First-principles data

With B3LYP-D4/C-PCM with no outer waters, we obtain for aqueous [LaF5(OH)]³⁻ (octahedral, singlet) a bond length d(La-F) of 2.398 Å and a La–OH distance of 2.422 Å.